Calculations on Ta(CO)2(ads) → Ta(CO)(ads) + CO(ads) on TaSi2(10-12) with Si termination with harmonic transition-state theory on optB88-vdW//rev-vdW-DF2 (remark: the same calculation in rev-vdW-DF2 missed its lab check on barriers; the barrier may be too low, as DFT didn't follow the whole path) yield a lg(k_fwd/s⁻¹) at 200 °C of 6.7, a lg(k_fwd/s⁻¹) at 300 °C of 7.7 and a lg(k_fwd/s⁻¹) at 400 °C of 8.3.
Calculations on the gas-phase dissociation Rh(C5Me5)(cod) → Rh(C5Me5) + cod (cod: 1,5-cyclooctadiene) with B2GP-PLYP-D3(BJ)//ωB97X-D3(BJ) (remark: not checked against measurements) yield an energy required to break the bond at T = 0 K of 4.47 eV.
Calculations on the AlH2(Me-amd) fragment at the Al/Ir-terminated IrAl (110) surface (Me-amd: N,N'-dimethylacetamidinate) with rev-vdW-DF2 (remark: this method missed its lab check on binding energies; a bond is so stretched that an adsorbate may be little more than its pieces) yield an adsorption free energy in the harmonic approximation at 200 °C and 10 Pa of -2.54 eV, an adsorption free energy in the harmonic approximation at 300 °C and 10 Pa of -2.27 eV and an adsorption free energy in the harmonic approximation at 400 °C and 10 Pa of -2.00 eV.
Calculations on NH on an a-Al2O3 surface with an OH density of 7.2 nm⁻² (coverage 0.90 per nm², reacted: NH2 (with H from the surface, on O)) with rev-vdW-DF2//r2SCAN+rVV10 (remark: not checked against measurements; one small patch, and a learned potential made the glass; the surface is metastable, as it has a lower form; other products may be lower) yield a reactive chemisorption energy, gas-phase reference (negative = exothermic) of -2.42 eV.
With scalar-relativistic ωB97M-V, we obtain for an isolated pair of neutral Al and Sr atoms (lowest electronic state found, head-on collision, by centre-of-mass energy) (remark: not checked against measurements) a classical turning point at 1000 eV of 0.505 Å and a classical turning point at 3000 eV of 0.3295 Å.
Calculations on the reaction CH3NH2* → CH3NH* + H* on Co/Si-terminated CoSi(100) with harmonic transition-state theory on r2SCAN+rVV10//rev-vdW-DF2 (remark: the same calculation in rev-vdW-DF2 missed its lab check on barriers; the slab's lower magnetic state isn't used) yield a lg(k_fwd/s⁻¹) at 200 °C of 1.6, a lg(k_fwd/s⁻¹) at 300 °C of 3.5, a lg(k_fwd/s⁻¹) at 400 °C of 4.9, a log10 of the reverse rate coefficient in s⁻¹ per surface site at 300 °C, for unit coverages of the reacting species of 3.3 and a reactive sticking coefficient at 300 °C (log10) of -0.3.
Calculations on the Y + Pd system (two neutral atoms in free space) (spin-polarized (unrestricted), lowest state found) with scalar-relativistic r2SCAN yield an expectation value of S² at a separation of 2.2 Å of 0.77.
With HSE06 on r2SCAN+rVV10 geometries, we obtain for a 5-layer stack of WSe2 in AbA BcB CaC AbA CaC stacking (bottom-up stacking notation, uppercase anions) (remark: not checked against measurements) an atom-averaged electrostatic potential of layer 2 minus that of layer 1 (counting from the bottom) of -37.2 mV, an atom-averaged electrostatic potential of layer 3 minus that of layer 2 (counting from the bottom) of -45.9 mV, an atom-averaged electrostatic potential of layer 4 minus that of layer 3 (counting from the bottom) of -45.0 mV and an atom-averaged electrostatic potential of layer 5 minus that of layer 4 (counting from the bottom) of 35.9 mV.
With r2SCAN+rVV10 on rev-vdW-DF2 geometries, we obtain for an ordered monolayer of the thiol C11H22S (R-SH → RS* + ½ H2, R = undec-10-enyl) on bare W(110) substrate (remark: not checked against measurements; a small difference, which magnifies errors) a ΔE per added molecule (3.54 → 4.04 molecules/nm², ΔE < 0 favorable) of -2.9 eV and a ΔE per added molecule (4.04 → 4.72 molecules/nm², ΔE < 0 favorable) of -3.7 eV.
With G₀W₀@r2SCAN + r2SCAN relaxation energies, we obtain for P on O's site in alpha-quartz SiO2 (space group P3221) (remark: an unsure finite-size correction; a charge may not be stable; the host's gap may be too narrow; not converged with the cell's size; not checked against measurements) a (+2/+1) thermodynamic transition level above the valence band edge of 2.81 eV.
Calculations on tungsten substituting for boron in cubic BN with r2SCAN with HSE06 band edges (remark: spin-orbit coupling matters here, and is left out; less sure for a partly filled d or f shell; a charge may not be stable; an unsure finite-size correction; the host's gap may be too narrow) yield a (+3/+2) thermodynamic transition level above the valence band edge of 0.27 eV and a (+3/+2) thermodynamic transition level below the conduction band edge of 5.52 eV.
Calculations on a shorted capacitor of wurtzite AlN (0001) between IrO2-ended SrIrO3(001) electrodes (8 cation planes thick, cubic perovskite SrIrO3 strained to fit the film, single domain, planes counted from the interface that the polarization points away from) with r2SCAN+rVV10 (remark: not checked against measurements; an electrode reconstructed; an interface reacted) yield a mean net Bader charge on the cations of cation layer 1 of 2.42 e, a mean net Bader charge on the cations of cation layer 2 of 2.39 e, a mean net Bader charge on the cations of cation layer 3 of 2.39 e, a mean net Bader charge on the cations of cation layer 4 of 2.40 e, a mean net Bader charge on the cations of cation layer 5 of 2.40 e and a mean net Bader charge on the cations of cation layer 6 of 2.39 e.
With r2SCAN (VASP), we obtain for Ca on Ga's site at the antiphase boundary on (110) in GaAs (space group F-43m) (after sliding sideways from the ideal structure, charge -1) (remark: not checked against measurements; the reference site may not be converged) a ΔE_seg (site adjacent to the fault plane, nearest position, negative = segregation favored) of 0.918 eV and a ΔE_seg (most favorable site near the fault, negative = segregation favored) of -0.241 eV.
With r2SCAN+rVV10, we obtain for the reaction O-ZnEt* + H2O → O-Zn(OH)* + C2H6 (co-reactant's ligand exchange; following O-H* + ZnEt2 → O-ZnEt* + C2H6; the grafted Zn is bonded to one O and two OH of the surface) on (010)-oriented β-Ga2O3 with a hydroxylated surface, 5.8 terminal and 5.8 bridge-bonded OH per nm² (surface supercell of 1.37 nm²) a Bader charge on the reacting Zn atom in the transition state of 1.28 e, a Bader charge on the reacting C atom in the transition state of -0.38 e, a Bader charge on the reacting O atom in the transition state of -1.22 e and a Bader charge on the reacting H atom in the transition state of 0.43 e.
With r2SCAN+rVV10, we obtain for a supported Zn_5 cluster on bare TiN(111), Ti-terminated (most stable configuration found, no reaction with the surface) (remark: this method missed its lab check; a larger cell may hold a lower, longer shape; the slab's magnetism may be an artefact) an energy per atom to break the cluster up completely into isolated adatoms on the surface of 0.23 eV, a dissociation energy for loss of one atom as an isolated adatom of 0.39 eV, an energy per atom relative to the bulk metal of -0.45 eV, a binding energy per atom relative to free atoms (positive = bound) of 2.14 eV and a binding energy relative to separate adsorbed clusters of 3 and 2 atoms (positive if bound) of 0.59 eV.
Calculations on Y-doped tetragonal (P42/nmc) HfO2 with Y on 18.8% of cation sites and compensating vacancies on 4.69% of O sites (zero stress, one Hf26Y6O61 special quasirandom structure (SQS)) with r2SCAN+rVV10 (remark: this method missed its lab check; the tetragonal cell is distorted, and is tetragonal only on average; linear only in small fields; nearer to cubic than to tetragonal) yield an εr^S (static, mean) of 29.0, a smallest principal static relative permittivity, strain-clamped of 24.9, a second-largest principal static permittivity at constant strain of 26.2 and a largest principal static dielectric constant at fixed strain of 35.8.
With LAK + defect scattering theory, we obtain for a chlorine interstitial in tetragonal Al3V (space group I4/mmm) (D0₂₂ phase) (remark: not checked against measurements; only the initial slope, as a whole at.% may add far less; a host atom left its site as it relaxed; may not be converged with the cell's size) a direction-averaged residual resistivity per atomic percent in the dilute limit of 191 μΩ cm per at.%.
With r2SCAN+rVV10, we obtain for polar orthorhombic (Pca21) HfO2 with Al on 12.5% of the cation sites and compensating vacancies on 3.12% of the O sites (mechanically free, single Hf28Al4O62 SQS, monodomain, long axis as 1, polarization as 3, sign of P taken from the fluorite reference) (remark: not checked against measurements; a more distorted form of the stress-free polar phase is lower; uncertain, as one strain is very soft) a piezoelectric strain coefficient d33 of -5.6 pm/V, a piezoelectric strain coefficient d31 of -7.9 pm/V, a piezoelectric strain coefficient d32 of -0.8 pm/V, a piezoelectric strain coefficient d15 of -4.8 pm/V and a piezoelectric strain coefficient d24 of 4.4 pm/V.
Calculations on phosphorus substituting for tungsten in monoclinic WO3 (space group P21/c) (best-case growth conditions for incorporation, μ_P = -5.31 eV and μ_W = -5.96 eV with the elemental standard states as zero) with r2SCAN with HSE06 band edges (remark: not checked against measurements) yield a defect formation energy ΔHD,q (q = +3, EF = EV) of -0.81 eV, a defect formation energy ΔHD,q (q = +2, EF = EV) of 0.03 eV, a defect formation energy ΔHD,q (q = +1, EF = EV) of 1.71 eV, a defect formation energy ΔHD,q (q = 0, EF = EV) of 3.94 eV, a defect formation energy ΔHD,q (q = -1, EF = EV) of 5.00 eV and an E_form (EF at midgap) of 3.13 eV.
With r2SCAN-D4//ωB97X-D3(BJ), we obtain for the gas-phase dissociative electron attachment e⁻ + Ni(CO)3(CNMe) → Ni(CO)3⁻ + CNMe (CNMe: methyl isocyanide) (remark: not checked against measurements; the double hybrid and the other functionals disagree) an Eth (thermochemical, 0 K) of 0.04 eV.
Calculations on acid hydrolysis of the B-O bond in B(OH)F-OSi(OH)3 (a borosilicate glass cluster model) with H3O⁺ in aqueous solution (3 additional explicit water molecules, 1 M etchant, associative mechanism) with PBE0-D3(BJ)/SMD//B3LYP-D4 (remark: this method missed its lab check; probably too high, as the hydronium must stay beside the bond) yield a ΔG of the product complex vs. separated reactants (25 °C) of 29.7 kJ mol⁻¹.
With r2SCAN with semicore states, we obtain for a Ga atom (bonded to 4 O at 1.82 to 1.94 Å) in amorphous oxide with a metal composition of In:Ga:Zn = 2:3:1 (defect-free quenched configuration #2) (remark: such values missed their lab check; a learned potential made the glass) a gallium-71 quadrupolar coupling C_Q of -28.8 MHz.
With LAK on r2SCAN geometries, we obtain for a Ga atom (bonded to 4 O; 3.91 Å from the defect) at an O vacancy holding one H (charge -1; as H on metal; the missing O was bonded to 1 In and 2 Ga; nearest metals Ga at 1.6 Å, In at 1.6 Å, Ga at 2.2 Å, In at 3.1 Å and Ga at 3.6 Å) in a-InGaZnO4 (cooling rate 3 K/ps) (remark: such values missed their lab check; a learned potential made the glass; metals trap two of the electrons, and in HSE06 such forms are almost never as stable as charge +1) a gallium-71 quadrupolar coupling C_Q of 26.2 MHz.
With r2SCAN+rVV10, we obtain for the reaction MoO2Br2 → MoOBr2* + O* on bare Mo(110) (1.12 nm² cell) (remark: this method missed its lab check on barriers; a higher saddle may lie on the way; a structure isn't fully relaxed; an unconfirmed saddle) a transition-state level, with the zero of energy at the separated reactants of -5.58 eV.
Calculations on an In atom (bonded to 6 O; 3.80 Å from the defect) at an O vacancy (charge 0; the missing O was bonded to 4 Zn; nearest metals Zn at 1.5 Å, Zn at 1.8 Å, Zn at 2.0 Å, Zn at 2.4 Å and Zn at 3.2 Å) in amorphous InZnO_x (In/Zn = 1/5) with LAK on r2SCAN geometries (remark: such values missed their lab check, which had only other elements; a learned potential made the glass) yield a ¹¹⁵In nuclear quadrupole coupling constant (C_Q) of -181 MHz.
Calculations on the reaction SiMe2(nBu)(NMe2) → SiMe2(nBu)* + NMe2* (SiMe2(nBu)(NMe2) = butyl(dimethylamino)dimethylsilane) on OH-terminated amorphous HfO2 (6.7 OH nm⁻²) (surface cell area 1.19 nm², p = 10 Pa) with transition-state theory on r2SCAN+rVV10 (remark: this method missed its lab check on sticking probabilities; a lower path may exist; crowded by its periodic images; one patch of a glass that a learned potential made; the product can fall back, so it assumes a further step that takes 1 s; with estimated vibrations) yield a lg(r_net / s⁻¹) per site, competing pathways excluded, T = 150 °C of -21.3, a lg(r_net / s⁻¹) per site, competing pathways excluded, T = 250 °C of -20.5, a lg(r_net / s⁻¹) per site, competing pathways excluded, T = 350 °C of -20.0 and a lg(r_net / s⁻¹) per site, competing pathways excluded, T = 450 °C of -19.7.
Calculations on the reaction Al* + 3 F* + Hacnac(g) → Al vacancy + AlF2(acnac)(g) + HF(g) (acnac = 4-iminopent-2-en-2-olate) at a top Al atom (originally bonded to 5 F) on five-coordinate site of α-AlF3(01-12) (cell area 1.92 nm²) with HSE06-D3(BJ)//r2SCAN+rVV10 (remark: r2SCAN+rVV10 missed its lab check on which materials etch) yield an overall reaction energy per removed atom of 4.14 eV.
With RPBE, we obtain for vacancy-mediated ruthenium diffusion on the cobalt sublattice in hcp Co (space group P63/mmc) (path: the lowest for long-range travel) (remark: a rival form or path lies close; this method missed its lab check) a pressure derivative of the migration barrier, dE_m/dP of 1.9 Å³, a strain derivative of the migration barrier for biaxial strain in the (001) plane (tensile positive) of -26 meV/%, a smallest signed change in migration barrier per unit tensile strain over all orientations, uniaxial stress along [100] of -38 meV/% and a maximum strain derivative of the migration barrier over orientations, uniaxial stress along [100] (tensile strain positive) of 50 meV/%.
Calculations on an In atom (bonded to 5 O; 4.00 Å from the defect) at an O vacancy holding one H (charge -1; as H on metal; the missing O was bonded to 1 In, 1 Ga and 1 Zn; nearest metals Ga at 1.8 Å, Zn at 2.1 Å, In at 2.7 Å, In at 3.0 Å and Zn at 3.0 Å) in amorphous oxide with a metal composition of In:Ga:Zn = 5:1:6 with LAK on r2SCAN geometries (remark: such values missed their lab check, which had only other elements; a learned potential made the glass; it may ionize in a larger cell; metals trap two of the electrons, and in HSE06 such forms are almost never as stable as charge +1; includes a lasting rearrangement of the glass) yield a ¹¹⁵In nuclear quadrupole coupling constant (C_Q) of 297 MHz.
Calculations on a Si atom (bonded to 2 O at 1.61 to 1.62 Å, 1 Si at 2.31 Å and 1 Ge at 2.38 Å; bonded to the added O; 0.9 Å into the Si0.75Ge0.25 from the interface) at interstitial O (charge 0; 0.3 Å into the Si0.75Ge0.25 from the interface) in a stack of SiO2 on Si0.75Ge0.25(110) strained to Si with r2SCAN ΔSCF on HSE06 geometries (remark: atoms' shifts narrowly missed their lab check; one small model of the interface; the frozen core made Si's shifts 12% too large in test molecules) yield a Si 2p core-level shift relative to the same atom in the defect-free structure of 0.62 eV.
Calculations on the cleavage of the Zr–O bond by aqueous F⁻ in the ZrF3-OZr(OH)3 cluster model of ZrO2 (extra explicit waters: 3, etchant: 1 M, path: new group binds to the metal first) with PBE0-D3(BJ)/SMD//B3LYP-D4 (remark: this method missed its lab check; the metal has fewer neighbors than in many solids, so may react far more easily than its film; the metal may hold too few waters; ωB97M-V's barriers on metals are below measured ones; forms with a further bridge, which can be much lower, were left out) yield a Gibbs free energy barrier at 25 °C (largest rise from the reactants or any preceding minimum) of 62.8 kJ mol⁻¹ and a log10 of the Eyring rate constant per bond (s⁻¹) at 25 °C and 1 M etchant of 1.8.
Calculations on the gas-phase reaction SnH3(OiPr) → SnH2(OiPr) + H with a collision-limit estimate on ωB97M(2)//PBE0-D3(BJ) (remark: not checked against measurements) yield an upper bound on log10(k∞/s⁻¹) at 200 °C of -17.5, an upper bound on log10(k∞/s⁻¹) at 300 °C of -11.5 and an upper bound on log10(k∞/s⁻¹) at 400 °C of -7.3.